According to HISS, CuAu2Sr (10-10) (R-3m) (slab thickness = 10.2 Å) has a calculated band gap of 0.0 eV. At the r²SCAN level, Zr5Mg4 (100) (I4/mmm) (slab thickness = 4.7 Å) shows a specific surface energy of 1.6 J m-2. According to r²SCAN, a neutral Mg vacancy (next to 5 S and 1 Se) in Mg4Pb4S7Se (C2/m) (32-atom cell, from the pure elements) has a formation energy of 4.5 eV. At the WC level, a (10-10) film of RuB (about 12 Å thick, with Ga for the outermost B) shows an electron work function of 4.0 eV. At the r²SCAN+D3(BJ)-ATM+SOC level, Sr2TeH2 (100) (I4/mmm) (slab thickness = 10.3 Å) (remark: doubtful: it includes the strain energy of another functional's geometry) shows a specific surface energy of 1.1 J m-2. According to HISS, Pb4SSe3 (010) (C2/m) (slab thickness = 6.4 Å) (remark: doubtful) has a calculated lowest direct bandgap of 0.911 eV. According to HSE06, Cu4PtPd3 (Im-3m) has a calculated band gap of 0.0 eV. At the r²SCAN level, Al2Sr3As4 (C2/m) shows a directionally averaged hole effective mass (harmonic mean) of 0.478 m_0. According to HSE06, Rh5Hf4Sc (101) (P4/mmm) (slab thickness = 12.6 Å) (remark: doubtful: it includes the strain energy of another functional's geometry) has a specific surface energy of 2.1 J m-2. According to mBEEF, InCu2Mg (11-20) (P63/mmc) (slab thickness = 10.9 Å) has an electron work function of 4.6 eV. At the r²SCAN level, the (100) surface of TiRh2Sn (I4/mmm) (4.1 Å film) shows a specific surface energy of 1.9 J m-2. At the LDA level, a Ni atom occupying a Cu lattice site in CrCuSr2O3S (P4/nmm) (25% Ni doping) (remark: doubtful: the moment doesn't fit the electron count, so bands are partly filled on this k-mesh) shows a net magnetic moment of the simulation cell (spin only) of 11.85 μ_B and a largest atomic spin magnetic moment of 2.150 μ_B. At the HSE06 level, SiSn (001) (P4322) (8.9 Å thick hydrogen-passivated film) shows a calculated lowest direct bandgap of 1.879 eV. At the PBEsol level, CaCu2Si (P63/mmc) shows a formation energy of -0.3 eV/atom. At the r²SCAN level, Al4PtPd11 (Amm2) shows an electronic DOS in a window of about ±0.4 eV centered on the Fermi energy of 0.576 states/eV per atom. According to r²SCAN+D3(BJ)-ATM, rutile VO2 (P42/mnm) has an electronic DOS in a window of about ±0.2 eV centered on the Fermi energy of 0.449 states/eV per atom, a DOS spin polarization near EF of 100 % and a largest atomic spin magnetic moment of 0.956 μ_B.